Simulation summary

| Formula | System | Functional | Remark | Result |
|---|---|---|---|---|
| thermal ALD of Ni2Si on Ni-terminated δ-Ni2Si(100) (axes b < a < c) from Ni(iPr-amd)2, then SiH3CH3 | doses: 10 Pa for 2 s then 100 Pa for 10 s, with 5 s purges, iPr-amd: N,N'-diisopropylacetamidinate | a mean-field microkinetic model on RPBE//rev-vdW-DF2 (worse than guessing on published processes) | this model missed its lab check; growth from the precursor alone may be false; the model has no sink for the precursor's carbon, so any that stays limits growth; saturation is unsure, as dense layers rebuild the surface; no growth of Ni2Si; that may be false, as this functional puts deposition too far uphill | net Ni deposition per ALD cycle at 100 °C 0.00 atoms/nm²; net Si deposition per ALD cycle at 100 °C 0.00 atoms/nm²; net Ni deposition per ALD cycle at 200 °C 0.00 atoms/nm²; net Si deposition per ALD cycle at 200 °C 0.00 atoms/nm² |
| thermal ALD of NiSi on Ni/Si-terminated NiSi(111) from Ni(dmap)2, then SiH3Cl | doses: 10 Pa for 2 s then 100 Pa for 10 s, with 5 s purges, dmap: 1-dimethylamino-2-propoxide | a mean-field microkinetic model on r2SCAN+rVV10//rev-vdW-DF2 (worse than guessing on published processes) | this model missed its lab check; the precursor already loosens a ligand as it lands; the model has no sink for the precursor's carbon, so any that stays limits growth; saturation is unsure, as dense layers rebuild the surface; no growth of NiSi, with solid Si3N4 favoured; that may be false, as this functional puts deposition too far uphill | net Ni deposition per ALD cycle at 100 °C 0.00 atoms/nm²; net Si deposition per ALD cycle at 100 °C 0.00 atoms/nm² |